Computed values

Task: estimate the PBEsol result for Mg_Zn⁰ (site 1 of 2) in MgZn3O4 [I-42m, No. 121] (32-atom cell).
Answer: mean outward shift of the defect site's first shell of neighbours -0.009 Å and largest shift of a host atom 0.017 Å

Task: estimate the PBE result for Be_Co⁰ in BeCo [Pm-3m, No. 221] (32-atom cell).
Answer: mean outward shift of the defect site's first shell of neighbours 0.032 Å and largest shift of a host atom 0.049 Å

Q: What does PBE give for Sb_As⁰ in In4Sb3As [P-43m, No. 215] (32-atom cell)?
A: The mean outward shift of the defect site's first shell of neighbours is 0.143 Å and the largest shift of a host atom is 0.143 Å.

Q: What does PBEsol give for a neutral Cs vacancy in alpha-CsCl [Pm-3m] (32-atom cell)?
A: The mean outward shift of the defect site's first shell of neighbours is 0.120 Å and the largest shift of a host atom is 0.225 Å.

Q: What does PBEsol give for V_O⁰ (site 4 of 5) in In2GeSiO7 [Cm, No. 8] (33-atom cell)?
A: The mean outward shift of the defect site's first shell of neighbours is -0.147 Å and the largest shift of a host atom is 0.201 Å.

Task: estimate the PBEsol result for V_Zn⁰ in ZnGeN2 [P3m1, No. 156] (36-atom cell).
Answer: mean outward shift of the defect site's first shell of neighbours 0.043 Å and largest shift of a host atom 0.096 Å

Q: What does PBE give for V_Bi⁰ (next to 3 Sn and 1 Zn) in ZnSnBi2 [R3m, No. 160] (28-atom cell)?
A: The mean outward shift of the defect site's first shell of neighbours is -0.360 Å and the largest shift of a host atom is 0.611 Å.

Q: What does PBEsol give for Ti_Hf⁰ in Hf2Ti2CN3 [R-3m, No. 166] (32-atom cell)?
A: The mean outward shift of the defect site's first shell of neighbours is -0.028 Å and the largest shift of a host atom is 0.036 Å.

Q: What does PBEsol give for V_Pb⁰ in TaPbS2 [P63/mmc, No. 194] (32-atom cell)?
A: The mean outward shift of the defect site's first shell of neighbours is -0.095 Å and the largest shift of a host atom is 0.790 Å.

Q: What does LDA give for V_N⁰ (next to 1 Ga and 3 In) in In3AlGa2N6 [P31m, No. 157] (36-atom cell)?
A: The mean outward shift of the defect site's first shell of neighbours is -0.095 Å and the largest shift of a host atom is 0.178 Å.

Q: What does PBE give for V_Si⁰ in HfSiSe [P4/nmm, No. 129] (24-atom cell)?
A: The mean outward shift of the defect site's first shell of neighbours is -0.003 Å and the largest shift of a host atom is 0.058 Å.

Task: estimate the PBE+D3(BJ) result for a neutral Mo-on-V antisite in VMoS2Se2 [P-6m2] (24-atom cell).
Answer: mean outward shift of the defect site's first shell of neighbours 0.041 Å and largest shift of a host atom 0.041 Å

Q: What does PBEsol give for a neutral Ge vacancy in Ge [P-3m1] (under +1.5% of biaxial strain in the (0001) plane, 36-atom cell)?
A: The mean outward shift of the defect site's first shell of neighbours is -0.254 Å and the largest shift of a host atom is 0.453 Å.

Q: What does PBEsol give for V_Ga⁰ in GaAl2Sb3 [Cm, No. 8] (36-atom cell)?
A: The mean outward shift of the defect site's first shell of neighbours is -0.315 Å and the largest shift of a host atom is 0.382 Å.

Task: estimate the PBE result for As_Al⁰ (next to 3 As and 1 Sb) in Al5PAs2Sb2 [Cm, No. 8] (30-atom cell).
Answer: mean outward shift of the defect site's first shell of neighbours 0.134 Å and largest shift of a host atom 0.155 Å

Q: What does PBEsol give for V_As⁰ (site 2 of 4) in Ga5AlP2As4 [Pm, No. 6] (24-atom cell)?
A: The mean outward shift of the defect site's first shell of neighbours is -0.157 Å and the largest shift of a host atom is 0.393 Å.

Q: What does PBEsol give for V_N⁰ (site 7 of 8) in GeSi2N4 [Pm, No. 6] (28-atom cell)?
A: The mean outward shift of the defect site's first shell of neighbours is -0.129 Å and the largest shift of a host atom is 0.160 Å.

Q: What does PBE+D3(BJ) give for a neutral S vacancy (site 2 of 3) in Zr2S3Se [P3m1] (24-atom cell)?
A: The mean outward shift of the defect site's first shell of neighbours is 0.075 Å and the largest shift of a host atom is 0.079 Å.

Q: What does PBEsol give for V_O⁰ in diaboleite (H4Pb2CuO4Cl2) (26-atom cell)?
A: The mean outward shift of the defect site's first shell of neighbours is -1.079 Å and the largest shift of a host atom is 1.096 Å.

Task: estimate the rev-vdW-DF2 result for Bi_Ge⁰ in GeBiSbS4 [R3m, No. 160] (28-atom cell).
Answer: mean outward shift of the defect site's first shell of neighbours 0.123 Å and largest shift of a host atom 0.125 Å

Q: What does PBEsol give for V_Se⁰ (site 4 of 4) in Cd3SSe2 [P3m1, No. 156] (36-atom cell)?
A: The mean outward shift of the defect site's first shell of neighbours is -0.511 Å and the largest shift of a host atom is 0.620 Å.

Task: estimate the PBEsol result for a neutral Li vacancy in LiAg3 [P63/mmc] (24-atom cell).
Answer: mean outward shift of the defect site's first shell of neighbours -0.016 Å and largest shift of a host atom 0.017 Å

Q: What does PBEsol give for a neutral As-on-Cd antisite (4-fold site) in Cd2AsBr [P3m1] (36-atom cell)?
A: The mean outward shift of the defect site's first shell of neighbours is -0.034 Å and the largest shift of a host atom is 0.385 Å.

Task: estimate the rVV10 result for W_Se⁰ (next to 3 Mo) in WMoSe4 [P-6m2, No. 187] (24-atom cell).
Answer: mean outward shift of the defect site's first shell of neighbours -0.035 Å and largest shift of a host atom 0.062 Å